First-principles data

ScAuAg, (100)-oriented film, film thickness ~9 Å by HISS+SOC => density of states within about 0.2 eV of the Fermi energy 0.373 states/eV per atom
CaCu8As4 (I4/m), (101) surface, 7.1 Å film by r2SCAN+rVV10 => density of states within about 0.2 eV of the Fermi energy 0.416 states/eV per atom
PtSnTe (Pca2$_1$, #29), (100) surface plane, d$_{slab}$ = 6.5 Å by BEEF-vdW => density of states within about 0.2 eV of the Fermi energy 0.266 states/eV per atom
La$_2$Pd$_2$Cu (Immm, #71) by DFT (r2SCAN) => density of states within about 0.2 eV of the Fermi energy 0.732 states/eV per atom, polycrystalline shear modulus in the Voigt-Reuss-Hill approximation 17.67 GPa, Hill-averaged Young's modulus 49.49 GPa, Poisson's ratio (Voigt–Reuss–Hill average) 0.400, longitudinal wave velocity of the polycrystalline aggregate 3.583 km/s, transverse wave speed c$_T$ in a polycrystalline solid 1.462 km/s
La$_2$Mn$_2$CGe$_2$ (C2/m, #12), (010) surface plane, d$_{slab}$ = 10.2 Å by HISS => density of states within about 0.2 eV of the Fermi energy 0.317 states/eV per atom, spin polarization P close to the Fermi level 37.66 %, maximum local spin moment 3.445 μ_B
Hf$_2$VCN$_2$ (P3m1, #156), (11-20) surface plane, d$_{slab}$ = 4.7 Å by DFT (r2SCAN) => density of states within about 0.2 eV of the Fermi energy 0.485 states/eV per atom
Sc$_6$Zr$_2$Ag (P-62m, #189), (10-10) surface plane, d$_{slab}$ = 7.3 Å by WC => density of states within about 0.2 eV of the Fermi energy 1.735 states/eV per atom